First-principles data

crystal	system	functional	remark	highest filled level relative to the polar Pca21 film's (aligned at the anions) [eV]	lowest empty level relative to the polar Pca21 film's (aligned at the anions) [eV]
polar Pca2₁ phase of Hf0.5Zr0.5O2 with 6.25 cat.% Sc and compensating vacancies on 1.56% of O sites	polar-phase (111) in-plane lattice, ε_∥ = -3%, this phase in its lowest-energy epitaxial orientation, single quasirandom Hf15Zr15Sc2O63 supercell	HSE06 on r2SCAN+rVV10 geometries	not checked against measurements	0.00	0.01
Ca:ZrO2 in the antipolar Pbca phase, 3.12 cation% Ca, with compensating V_O on 1.56% of O sites	polar-phase (001) in-plane lattice, ε_∥ = +2%, this phase in its lowest-energy epitaxial orientation, single quasirandom Zr31CaO63 supercell	HSE06 on r2SCAN+rVV10 geometries	not checked against measurements	-0.10	0.22
Ti-doped tetragonal ZrO2 (P42/nmc) with 6.25% of the cation sites substituted	polar-phase (111) in-plane lattice, ε_∥ = -2%, this phase in its lowest-energy epitaxial orientation, single quasirandom Zr30Ti2O64 supercell	HSE06 on r2SCAN+rVV10 geometries	not checked against measurements	-0.10	0.27
monoclinic (P21/c) ZrO2 with Y on 6.25% of the cation sites and compensating vacancies on 1.56% of the O sites	clamped to the polar phase's (001) plane at +2% biaxial strain, in its own lowest orientation, one quasi-random Zr30Y2O63 cell	HSE06 on r2SCAN+rVV10 geometries	not checked against measurements	0.07	0.35
tetragonal (P42/nmc) ZrO2 with Sc on 6.25% of the cation sites and compensating vacancies on 1.56% of the O sites	clamped to the polar phase's (111) plane at +3% biaxial strain, in its own lowest orientation, one quasi-random Zr30Sc2O63 cell	HSE06 on r2SCAN+rVV10 geometries	not checked against measurements; the polar phase is strongly distorted; the tetragonal cell is distorted, and is tetragonal only on average	-0.03	0.23
monoclinic (P21/c) ZrO2 with Al on 6.25% of the cation sites and compensating vacancies on 1.56% of the O sites	clamped to the polar phase's (111) plane at +2% biaxial strain, in its own lowest orientation, one quasi-random Zr30Al2O63 cell	HSE06 on r2SCAN+rVV10 geometries	not checked against measurements; the polar phase is strongly distorted	-0.08	0.15
HfO2 + 6.25 at.% Ce (cation basis), orthorhombic Pbca, antipolar	polar-phase (111) in-plane lattice, ε_∥ = +2%, this phase in its lowest-energy epitaxial orientation, single quasirandom Hf30Ce2O64 supercell	HSE06 on r2SCAN+rVV10 geometries	not checked against measurements	-0.06	-0.06
polar Pca2₁ phase of HfO2 with 3.12 cat.% Mg and compensating vacancies on 1.56% of O sites	polar-phase (111) in-plane lattice, ε_∥ = -3%, this phase in its lowest-energy epitaxial orientation, single quasirandom Hf31MgO63 supercell	HSE06 on r2SCAN+rVV10 geometries	not checked against measurements	0.00	0.00
Ca-doped monoclinic Hf0.5Zr0.5O2 (P21/c) with Ca on 3.12% of cation sites and charge-compensating vacancies on 1.56% of O sites	polar-phase (111) in-plane lattice, ε_∥ = +3%, this phase in its lowest-energy epitaxial orientation, single quasirandom Zr16Hf15CaO63 supercell	HSE06 on r2SCAN+rVV10 geometries	not checked against measurements	-0.13	-0.12
Hf0.5Zr0.5O2 + 6.25 at.% Si (cation basis), orthorhombic Pbca, antipolar	polar-phase (111) in-plane lattice, ε_∥ = -2%, this phase in its lowest-energy epitaxial orientation, single quasirandom Hf15Zr15Si2O64 supercell	HSE06 on r2SCAN+rVV10 geometries	not checked against measurements	0.19	-0.23
antipolar Pbca-HfO2 with 1.56% O-site vacancies that are not charge-compensated	pseudomorphic to the polar phase's (111) plane biaxially strained by +2%, adopting its own minimum-energy orientation, Hf32O63 cell	HSE06 on r2SCAN+rVV10 geometries	not checked against measurements	0.00	-0.06
ZrO2 in the polar orthorhombic Pca2_1 phase	on a (001) polar-phase template at -3% epitaxial strain, each phase in its own minimum-energy orientation	HSE06 on r2SCAN+rVV10 geometries	not checked against measurements	-0.12	-0.12
Ba-doped monoclinic ZrO2 (P21/c) with Ba on 3.12% of cation sites and charge-compensating vacancies on 1.56% of O sites	polar-phase (111) in-plane lattice, ε_∥ = +3%, this phase in its lowest-energy epitaxial orientation, single quasirandom Zr31BaO63 supercell	HSE06 on r2SCAN+rVV10 geometries	not checked against measurements	-0.06	-0.03
t-HfO2 (P42/nmc)	on a (111) polar-phase template at -1% epitaxial strain, each phase in its own minimum-energy orientation	HSE06 on r2SCAN+rVV10 geometries	not checked against measurements	-0.11	0.05
t-Hf0.5Zr0.5O2 (P42/nmc)	polar-phase (001) in-plane lattice, ε_∥ = +1%, this phase in its lowest-energy epitaxial orientation, single quasirandom Hf16Zr16O64 supercell	HSE06 on r2SCAN+rVV10 geometries	not checked against measurements	-0.16	0.12
Ca-doped monoclinic HfO2 (P21/c) with Ca on 3.12% of cation sites and charge-compensating vacancies on 1.56% of O sites	polar-phase (111) in-plane lattice, ε_∥ = -1%, this phase in its lowest-energy epitaxial orientation, single quasirandom Hf31CaO63 supercell	HSE06 on r2SCAN+rVV10 geometries	not checked against measurements; the monoclinic phase is strongly distorted	-0.01	0.21